Simulation summary

NiCoRuSi₂ (space group #51); mBEEF; density of electronic states g(E) within roughly 0.4 eV on either side of the Fermi level 0.439 states/eV per atom
BaMg₂Zn₂Ge₂ (space group #166); vdW-DF-cx; density of electronic states g(E) within roughly 0.2 eV on either side of the Fermi level 0.248 states/eV per atom
MgCd₃STe₃ (space group #156), (112̄0) slab, 8.9 Å thick film; mBEEF; ionization potential 5.85 eV
LaSn, (001) surface slab, around 13 angstroms thick, outermost lanthanum swapped out for europium; DFT (r2SCAN); total magnetic moment per atom 1.30 μ_B/atom
SrMoF₆ (space group #225), neutral Mo vacancy (V_Mo), pure-element reservoirs, 32-atom supercell; r2SCAN+rVV10 (remark: doubtful: the run may have ended in a false, metastable or unconverged electronic or spin state); ΔE_f 14.32 eV
CaZnAsH (space group #166), neutral Ca self-interstitial (Caᵢ), 56-atom supercell; WC; maximum local spin moment 0.000 Bohr magnetons
Ta2NbW3 (space group Cmmm); DFT (r2SCAN); density of electronic states g(E) within roughly 0.4 eV on either side of the Fermi level 0.711 states/eV per atom
InBi (indium bismuthide) (space group #129), (1 0 1) slab, 13.8 Å thick film; vdW-DF3-opt1; vacuum work function 4.21 eV
BaIr₈P₄ (space group #2); r2SCAN+SOC; density of electronic states g(E) within roughly 0.4 eV on either side of the Fermi level 0.393 states/eV per atom
MgCr₆P₄ (space group #187), neutral Mg antisite on the Cr site (Mg_Cr) (11-fold site), pure-element reservoirs, 33-atom supercell; PET-OMat-S (machine-learned potential); ΔE_f 1.36 eV
ZrSnS₂Te₂ (space group #156), Fe incorporated on the Sn sublattice (Fe_Sn) (next to 6 Te), 1 of 8 replaced; DFT-LDA (remark: doubtful: it includes the strain energy of another functional's geometry); ΔE_sub 0.27 eV
TiW7O16 (space group P1); DFT (r2SCAN) (remark: doubtful: the cell and its end members may not have kept one structure); formation energy referenced to the P21/c phases of TiO₂ and WO₂ 14.22 meV atom⁻¹